Simulation summary

CuAg₂GeS₄ [I4̄, tetragonal]
functional: LDA
enthalpy of formation: -0.3 eV/atom

HfMnCoRh [F-43m]
functional: PET-OMat-S (machine-learned potential)
enthalpy of formation: -0.4 eV/atom

Cd₅SSe₄ [I4̄m2, tetragonal]
functional: r2SCAN
enthalpy of formation: -0.8 eV/atom

Ir₂LaCa [Fm3̄m, cubic]
functional: WC
enthalpy of formation: -0.3 eV/atom

CaLaLiS3 [C2/m]
functional: GAM
remark: doubtful: it includes the strain energy of another functional's geometry
enthalpy of formation: -1.6 eV/atom

PtMnZr [P4/nmm, tetragonal]
functional: PBEsol
remark: not the ground state
enthalpy of formation: -0.3 eV/atom

TiVC [P21/m]
functional: PBEsol
enthalpy of formation: -0.6 eV/atom

BeZn2Ge3As6 [C2]
functional: optPBE-vdW
enthalpy of formation: -0.1 eV/atom

WSrBa₂O₆ [Fm3̄m, cubic]
functional: r2SCAN+D3(BJ)-ATM
enthalpy of formation: -3.0 eV/atom

Mo₂BP [P6₃/mmc, hexagonal]
functional: LDA
enthalpy of formation: -0.5 eV/atom

ZnHg₂Cd₂Se₅ [R3m, rhombohedral]
functional: r2SCAN
enthalpy of formation: -0.6 eV/atom

Be₇CdS₅Se₃ [P3m1, trigonal]
functional: r2SCAN+SOC
enthalpy of formation: -1.0 eV/atom

HgZnSn2As4 [I-4]
functional: mBEEF
remark: doubtful: it includes the strain energy of another functional's geometry
enthalpy of formation: -0.1 eV/atom

PbSn3Se4 [Cmmm]
functional: PBEsol
enthalpy of formation: -0.5 eV/atom

InSn₂N [R3m, rhombohedral]
functional: HSE06
enthalpy of formation: 0.4 eV/atom

Ba2Cu3S5 [Cmmm]
functional: r2SCAN
enthalpy of formation: -1.1 eV/atom